Simulation summary

BEEF-vdW gives Sr6AlGaO2 (P4/mmm) (P4/mmm order with 67% unlike pairs) a calculated E_gap of 0.00 eV.

evGW0@PBEsol predicts that MoW3O12 (I4mm, No. 107) (-1% (110) biaxial strain) has a calculated Eg^dir of 1.377 eV.